DFT results

Cd3ZnS2Te2 in Pm, neutral Cd vacancy (site 1 of 3), 32-atom cell, from the pure elements
functional: DFT-LDA
remark: doubtful: it includes the strain energy of another functional's geometry
defect formation energy: 3.2 eV

NiPtTi₂Si₂ in R3m, neutral Pt_Ti (10-fold site), 24-atom cell, from the pure elements
functional: PET-OMAD-S (machine-learned potential)
defect formation energy: 2.4 eV